crystal  space group  system  method  remark  result  lab value
CaSrBa2O8  Immm, #71  -  r²SCAN  -  formation energy -2.01 eV/atom  -
KRbS5  Cm, #8  at 1.5 GPa  HSE06  -  calculated band gap 2.50 eV  -
Na6AsPS8  Pm, #6  -  r²SCAN+D3(BJ)-ATM  doubtful  hole mass (harmonic mean over directions) 4.836 m_e  -
rhombohedral barium titanate  -  +1.6% biaxial strain in the (11-20) plane  WC  -  calculated smallest direct gap 3.031 eV  unstrained BaTiO3 (P4mm): smallest direct gap 3.05 eV (298 K, optical absorption)
SbSe5  P2/m  -  HSE06  -  density of states within about 0.4 eV of the Fermi level 0.277 states/eV per atom; highest zone-centre vibration of the computed cell 256.1 cm⁻¹  -
Cu2RhAl3  Cmmm  -  HISS+SOC  -  calculated band gap 0.00 eV  -
AlCdSbSe  R3m, #160  -3.6% biaxial strain in the (0001) plane  PBEsol  -  energy relative to the unstrained cell 25.04 meV/atom; mean in-plane stress, positive in tension -3.946 GPa  -
ZnMgSe2  R-3m, #166  -  HISS  -  elastic constant C33 143.0 GPa; elastic constant C44 26.72 GPa; Poisson's ratio (Hill average) 0.333; longitudinal speed of sound in a polycrystal 4.640 km/s; transverse speed of sound in a polycrystal 2.324 km/s; elastic Debye temperature 288.1 K  -
LaSeO3F  P-1  -1.5% uniaxial strain along [001]  GW (G₀W₀@r²SCAN)  -  calculated band gap 6.91 eV  -
Mg6Ca2BaSb6  P-31m, #162  -  PET-OMat-S (machine-learned potential)  -  transverse speed of sound in a polycrystal 2.434 km/s; elastic Debye temperature 257.4 K  -
Al3SnGd  I4mm, #107  -  PBEsol  -  elastic constant C44 -16.28 GPa; largest spin moment on one atom 6.954 μB  -
HgLi2SiS2Se2  Fmm2, #42  -  r²SCAN  -  density 4.326 g/cm³; mean distance to the nearest neighbour 2.302 Å; lattice constant a 7.901 Å; lattice constant b 8.062 Å; lattice constant c 11.20 Å; mean distance from the Li site to its 4 nearest neighbours 2.470 Å  -
WNb2HfO10  P4mm, #99  -  mBEEF  doubtful  hole mass (harmonic mean over directions) 0.579 m_e  -
Pd2Ti  I4/mmm, #139  -2% uniaxial strain along [001]  PET-MAD-S 1.6 (machine-learned potential)  -  volume 15.1 Å³/atom  -
Au6PdLi  I4/mmm, #139  -  HSE06  -  calculated band gap 0.00 eV  -
V3S5Se  P3m1, #156  -  rVV10  -  net magnetic moment 0.29 μB/atom  -